Calculated properties

formula	symmetry	functional	result
tetragonal CaNb$_2$Al$_4$	I4/mmm, no. 139	r2SCAN meta-GGA	formation enthalpy -0.32 eV per atom
hexagonal PrCuIn	P-62m, no. 189	r2SCAN meta-GGA	L* 78; redness (a*) -3; color parameter b* 5; chroma C* 6
hexagonal Zr$_6$AuSb$_2$	P-62m, no. 189	r2SCAN meta-GGA	interband ε$_2$ at 3 eV 12; interband ε$_2$ at 5 eV 8.3
tetragonal Eu$_2$MgWO$_6$	I4/m, no. 87	r2SCAN meta-GGA	local magnetic moment on Eu 6.65 μB; local magnetic moment on W 0.16 μB
monoclinic Sb$_2$F$_7$	P2$_1$/m, no. 11	r²SCAN+rVV10	antimony 5s occupation number per atom 1.4; mean energy of the filled antimony 5s states measured from the valence band edge -5.17 eV; antimony 5p occupation number per atom 1.0; mean energy of the filled antimony 5p states measured from the valence band edge -4.05 eV; fluorine 2p occupation number per atom 5.6; mean energy of the filled fluorine 2p states measured from the valence band edge -3.26 eV
PdZn2	Cmm2	r2SCAN meta-GGA	formation enthalpy -0.45 eV per atom
Na₂ZnU₂(C₂O₄)₆·4H₂O	P1̄	r²SCAN+U	stiffness matrix element C$_{44}$ 18.9 GPa; stiffness matrix element C$_{55}$ 13.0 GPa; stiffness matrix element C$_{66}$ 13.7 GPa; stiffness matrix element C$_{14}$ 0.3 GPa; stiffness matrix element C$_{15}$ -1.9 GPa; stiffness matrix element C$_{16}$ -3.5 GPa
orthorhombic La$_3$N$_2$Cl$_3$	Cmcm, no. 63	r²SCAN+rVV10	zz component of the N electric-field-gradient tensor in its principal axis system -0.71 ×10²¹ V/m²; N-site field-gradient asymmetry parameter 0.97; magnitude of the N quadrupole coupling constant 0.350 MHz; highest ν$_{NQR}$(N) 0.347 MHz
NaCu6Se4	R-3m	r2SCAN meta-GGA	d$_{NN}$(Cu–Se) 2.38 Å; d$_{NN}$(Na–Se) 3.00 Å
orthorhombic Y$_6$Rh$_2$Sn	Immm, no. 71	r2SCAN meta-GGA	formation enthalpy -0.68 eV per atom
monoclinic Li$_2$PbSiSe$_2$S$_2$	C2, no. 5	r2SCAN meta-GGA	distance to the convex hull 21 meV per atom; cohesion energy 3.71 eV per atom; D$_{calc}$ 4.42 g/cm3; formation energy with SOC -0.979 eV per atom
monoclinic Rb$_2$(AsF$_6$)F$_2$	C2/m, no. 12	r2SCAN meta-GGA	d$_{NN}$(As–F) 1.73 Å; shortest F–F bond length 1.97 Å; d$_{NN}$(Rb–F) 2.74 Å